We ran hybrid DFT (HSE06) on the (11-20) surface of Mg2Cd2S3Te (P3m1) (10.5 Å film) and found that its calculated direct gap Eg,dir is 2.312 eV. We ran DFT (r2SCAN) on a thin film exposing the (11-20) face of AgCu2 (film thickness ~8 Å, {211}-oriented with respect to the parent cubic axes) and found that its workfunction is 4.38 eV. We ran DFT (r2SCAN) on Ti4VN4(001) (I4/m) (6.3 Å thin film) and found that its average nearest-neighbor distance is 2.016 Å, its height difference between the highest and lowest nuclei in the film is 4.410 Å and its closest atom–atom distance is 1.992 Å. When CaSc2SiN4 (Cmcm) is calculated with hybrid DFT (HSE06), the calculated max. energy gap near EF is 2.191 eV and the calculated energy gap between occupied and unoccupied states is 2.191 eV. When Mg2AgInS4 (Fmm2) is calculated with MN12-SX, the median optical transition energy is 7.282 eV. We ran HSE12s on the (010) surface of K2VCl3F (Immm) (4.9 Å film) (remark: not the ground state) and found that its magnetization M is 0.43 μB per atom. We ran PET-OMat-S (machine-learned potential) on an I-on-Cl substitution (ICl) in Cs2CdSnCl6 (Fm-3m) (1 in every 18 substituted) and found that its ΔE_sub is 1.12 eV. When a S-on-As substitution (SAs) (site 2 of 3) in Ga7P4As3 (Cm) (1 in every 9 substituted) is calculated with hybrid DFT (HSE06), the calculated max. energy gap near EF is 1.498 eV and the calculated energy gap between occupied and unoccupied states is 0.000 eV.